Calculated properties

Compound; Symmetry; Theory; ρ × λ (worst axis) [×10⁻¹⁶ Ω m²]
Hf3Zr3ZnSb2; P-62m; r2SCAN meta-GGA; 78.8
In₂Ga₉Sn; P4/mmm, tetragonal; r2SCAN meta-GGA; 7.81